Calculations on Ru substituting for Cu in stannite Cu2ZnGeS4 (I-42m) (1 in 8) with r2SCAN+D3(BJ)-ATM yield a ΔE_sub of 2.04 eV.
With r2SCAN+rVV10, we obtain for Bi_Rh in L12 VRh3 (1/24 substitution) a ΔE_sub of 1.59 eV.
Calculations on Sc substituting for Hf (site 1 of 2) in Hf3ZrC4 (P4/mmm) (1 in 12) with DFT (PBEsol) yield a ΔE_sub of 1.10 eV.
Calculations on Ga_Al (next to 12 Al) in Cu2Al5 (R-3m) (1/35 substitution) with HSE06 hybrid DFT yield a ΔE_sub of 0.13 eV.
Calculations on O_F (next to 1 Au) in CuAuF5 (C2/c) (1/20 substitution) with r2SCAN+D3(BJ) yield a ΔE_sub of 2.60 eV.
With HSE06 hybrid DFT, we obtain for Fe_Ni in Rb2Co2NiS4 (Fmmm) (1/4 substitution) a ΔE_sub of 0.49 eV.
With r2SCAN meta-GGA, we obtain for Al_Pt in TaPt (Pmma) (1/16 substitution) a ΔE_sub of 0.77 eV.
With r2SCAN meta-GGA, we obtain for Ta substituting for Ti in Ti2In5 (P4/mbm) (1 in 8) a ΔE_sub of 0.73 eV.
Calculations on H_O (site 3 of 3) in thortveitite-type scandium pyrosilicate (1/21 substitution) with HSE06 hybrid DFT yield a ΔE_sub of 6.85 eV.
Calculations on Cu_Hg (site 1 of 2) in AgHg2InS4 (Cm) (1/8 substitution) with HSE06 hybrid DFT (remark: doubtful: a missing or small moment may come from starting with too little spin, or none) yield a ΔE_sub of 0.61 eV.
With HSE06 hybrid DFT, we obtain for Pt_Ag in TiMo5IrAg (Pmm2) (1/4 substitution) a ΔE_sub of -2.51 eV.
With DFT (PBEsol), we obtain for Sn substituting for In in HfIn2 (P4/mmm) (1 in 16) a ΔE_sub of -0.40 eV.
Calculations on Al_Ti in TiSnS2Se2 (P-3m1) (1/4 substitution) with SCAN (remark: doubtful: it includes the strain energy of another functional's geometry) yield a ΔE_sub of 2.02 eV.
Calculations on Hf_Mo in Nb2MoCu (P4/mmm) (1/8 substitution) with r2SCAN meta-GGA yield a ΔE_sub of 0.86 eV.
Calculations on Mo_W (5-fold site) in silver pyrotungstate (P-1) (1/8 substitution) with r2SCAN+SOC (remark: doubtful: it includes the strain energy of another functional's geometry) yield a ΔE_sub of 0.74 eV.
With rev-vdW-DF2, we obtain for As_Se (site 1 of 5) in ordered NbMoS1.5Se2.5 (Cm) (1/15 substitution) (remark: doubtful: it includes the strain energy of another functional's geometry) a ΔE_sub of 1.44 eV.
Calculations on Mn substituting for V in TaV2C2 (R-3m) (1 in 14) with MACE-MPA-0 (machine-learned potential) yield a ΔE_sub of 0.90 eV.
Calculations on F substituting for O (6-fold site) in tetragonal SrTiO3 (I4/mcm) (1 in 24) with r2SCAN meta-GGA yield a ΔE_sub of -0.58 eV.
Calculations on As_P in a sheet of RhPCl2 (1/9 substitution) with r2SCAN meta-GGA yield a ΔE_sub of 0.61 eV.
With AM05, we obtain for As_P in Ag2PO4 (Fddd) (1/6 substitution) (remark: doubtful: it includes the strain energy of another functional's geometry) a ΔE_sub of 4.02 eV.
With vdW-DF-C09, we obtain for Hg substituting for Zn (site 1 of 3) in MgZn3S4 (Cm) (1 in 12) (remark: doubtful: it includes the strain energy of another functional's geometry) a ΔE_sub of 1.10 eV.
Calculations on Zr_W in WRh3 (P63/mmc) (1/6 substitution) with r2SCAN meta-GGA yield a ΔE_sub of -1.97 eV.
With DFT (PBEsol), we obtain for Si substituting for Al (site 1 of 3) in AgAl5 (P-3m1) (1 in 20) a ΔE_sub of 0.36 eV.
Calculations on Y_Zr in ZrNiCuSi2 (I-4m2) (1/5 substitution) with rev-vdW-DF2 (remark: doubtful: it includes the strain energy of another functional's geometry) yield a ΔE_sub of -0.20 eV.
Calculations on Ge substituting for Al (site 4 of 4) in Ga4Al4AsSb7 (Cm) (1 in 12) with AM05 (remark: doubtful: it includes the strain energy of another functional's geometry) yield a ΔE_sub of 0.85 eV.
Calculations on P_N in antiferroelectric sodium cyanide (1/16 substitution) with SevenNet-0 (machine-learned potential) yield a ΔE_sub of 3.61 eV.
With MACE-MPA-0 (machine-learned potential), we obtain for Ti substituting for Co in C15 NbCo2 (Fd-3m) (1 in 16) a ΔE_sub of -0.31 eV.
With PET-OMat-S (machine-learned potential), we obtain for Ag_Al in Heusler NbRu2Al (1/8 substitution) a ΔE_sub of 3.22 eV.
With HSE06 hybrid DFT, we obtain for Ba_Sr in SrCa2WN4 (Pmn21) (1/4 substitution) (remark: doubtful: it includes the strain energy of another functional's geometry) a ΔE_sub of 0.24 eV.
Calculations on Au_Cu (next to 7 La and 2 Ru) in La4RuCu3 (Pmm2) (1/12 substitution) with r2SCAN meta-GGA yield a ΔE_sub of -1.41 eV.
Calculations on Ca_Mo in molybdenum diarsenide (C2/m) (1/12 substitution) with r2SCAN meta-GGA yield a ΔE_sub of 0.43 eV.
With r2SCAN meta-GGA, we obtain for P_S (site 4 of 5) in Hf2TaS5Te (P3m1) (1/20 substitution) (remark: doubtful: it includes the strain energy of another functional's geometry) a ΔE_sub of 2.61 eV.